Calculated properties

| crystal | symmetry | method | mean Ge-site bond distance (CN = 5) [Å] |
|---|---|---|---|
| HfGeO4 | Pc | PBE | 1.885 |